First-principles data

[r2SCAN with HSE06 band edges] WC/InAlAs2(001) Schottky contact (remark: this method failed a lab check: a barrier's change between two contacts on one III–V crystal; this method failed a lab check: a barrier's change between two nitrides or other such compounds on Si or Ge): electron barrier = 0.42 eV, hole barrier = 0.94 eV
[r2SCAN+rVV10 with HSE06 band edges] fcc Ac(111)/monoclinic V2O5(001) interface (remark: this method failed a lab check: a barrier's change between two metals on one substrate): electron barrier = 0.27 eV, hole barrier = 2.57 eV
[r2SCAN] C substituting for Si at the NiSi(212)/Si(001) interface, 1.69 x 10^14 cm^-2 (remark: another sort of site lies lower; an idealized interface; this method failed its lab check): electron barrier = 0.56 eV, hole barrier = 0.22 eV
[r2SCAN with HSE06 band edges] Y2C on GaN(000-1) (remark: this method failed its lab check): electron barrier = 0.54 eV, hole barrier = 2.61 eV
[r2SCAN with hybrid band edges] amorphous La0.7Al0.3O1.5/SiGe3 (remark: a learned potential made the glass; this method failed its lab check): electron barrier = 2.613 eV, hole barrier = 2.075 eV
[r2SCAN+rVV10 with HSE06 band edges] Na(110) deposited on LiF(001) (rock salt structure): electron barrier = 4.55 eV
[r2SCAN with HSE06 band edges] TiPdGe/6H-SiC(0001) Schottky contact (remark: this method failed its lab check): electron barrier = 0.85 eV, hole barrier = 2.06 eV
[r2SCAN with HSE06 band edges] IrO2/SiGe(001) Schottky contact (remark: this method failed its lab check): electron barrier = 0.74 eV, hole barrier = 0.29 eV
[r2SCAN with HSE06 band edges] Zn/CdSe(000-1) Schottky contact (remark: this method failed a lab check: a barrier's change between two contacts on one III–V crystal; this method failed a lab check: a barrier's change between two nitrides or other such compounds on Si or Ge): electron barrier = 0.05 eV, hole barrier = 1.37 eV
[r2SCAN+rVV10 with HSE06 band edges] orthorhombic ScSi(111)/monoclinic ScAl3N4(010) [wurtzite (11-20)] interface (remark: this method failed a lab check: a barrier's change between two metals on one substrate): electron barrier = 2.07 eV, hole barrier = 2.97 eV
[r2SCAN+rVV10 with HSE06 band edges] cubic ZrN(100)/cubic Ge(100) interface (remark: this method failed a lab check: a barrier's change between two metals on one substrate): electron barrier = 0.87 eV, hole barrier = -0.20 eV
[r2SCAN with HSE06 band edges] Hf2Cu/InGaP2(001) Schottky contact (remark: this method failed its lab check): electron barrier = 0.62 eV, hole barrier = 1.11 eV